Computed values

Formula	Symmetry	Case	Theory	Remark	Result
tetragonal Y2Pd2Au (100) surface	No. 127	film 11.1 angstroms in thickness	GGA-PBEsol	-	work function Φ 3.35 eV
tetragonal Ti2CO	No. 141	-	HSE	-	density of states within about 0.4 eV of the Fermi energy 0.278 states/eV per atom
L12 PtNi3	No. 221	Ca_Ni defect, sublattice concentration 1/24	GGA-PBEsol	doubtful	total spin moment ms of the cell 17.37 μ_B
rhombohedral CoPtNiAl (11-20) surface	No. 160	film 4.0 angstroms in thickness	GGA-PBEsol	-	mean nearest-neighbour distance 2.375 Å; vertical distance between the film's topmost and bottommost nuclei 2.938 Å; shortest interatomic distance 2.146 Å
cubic BaSrSnBiO6	No. 216	-	OFR2	-	formation enthalpy -2.06 eV per atom
rhombohedral BiSbSeTe2	No. 166	two-dimensional crystal, 3-layer stack	HSE06+D3(BJ)	-	average electron effective mass 0.09 mₑ
Cd4HgSe5	I-4m2	-	r2SCAN+D3(BJ)	-	average electron effective mass 0.06 mₑ
trigonal Co2AuCuSn4	No. 164	-	GGA-PBEsol	-	formation enthalpy -0.13 eV per atom
A15 Nb3Si	-	-	PBEsol+SOC	-	density of states within about 0.4 eV of the Fermi energy 1.102 states/eV per atom
monoclinic Y6GeTe3Se2	No. 12	-	SevenNet-0 (machine-learned potential)	without LO-TO splitting	highest Γ-point phonon frequency 209 cm-1
tetragonal IrCo4Al5 (101) surface	No. 123	film 11.2 angstroms in thickness	HSE12s	-	maximum local spin moment 1.985 μ_B
cubic Sr2TiTaO6	No. 225	-	PBEsol+DMFT	-	maximum dynamically screened moment of a d shell in the paramagnetic state 0.267 μ_B; largest unscreened (instantaneous) d-shell local moment 1.308 μ_B
rhombohedral NbV2C2	No. 166	neutral v_C defect, 35-atom host supercell, chemical potentials taken from the elemental phases	GGA-PBEsol	-	E_f 1.61 eV
trigonal Pt2Au (0001) surface	No. 164	film 20.9 angstroms in thickness	SG4	-	calculated band gap 0.00 eV
PtSe2Br2	-	neutral Se-on-Br antisite in a sheet, 20-atom cell	HISS	-	calculated largest energy gap near the Fermi level 1.220 eV; calculated electronic gap between occupied and empty levels 1.220 eV; total spin moment ms of the cell 1 μ_B; maximum local spin moment 0.579 μ_B
orthorhombic CsAlCl4 (100) surface	No. 62	film 11.6 angstroms in thickness	r2SCAN+rVV10	-	conduction band minimum below the vacuum level 1.11 eV